According to r²SCAN+rVV10, an N atom (in C6H17HfN2O2; bonded to 2 C and Hf; one of 2 alike) of the adsorbed product of the step O-Hf(NEtMe)3* + H2O2 → O-Hf(NEtMe)2(OOH)* + HNEtMe (earlier: Hf(NEtMe)4 binds at O-H and loses NEtMe as HNEtMe) on α-cristobalite SiO2(101) with 4.9 single silanols per nm² (coverage 0.61 per nm²) (remark: the product may have lower forms) has a d_min(N–C) of 1.45 Å, a maximum bond distance r_max(N–C) of 1.46 Å, a bonded N–Hf distance of 2.00 Å and a height z (z = 0 at the top heavy atom of the adsorbate-free surface) of 2.6 Å.